Crystal & Space group & Functional & Mean atomic volume [Å3/atom] \\
\hline
Ti2Pt2GeSi & R3m & DFT-PBE & 17.5 \\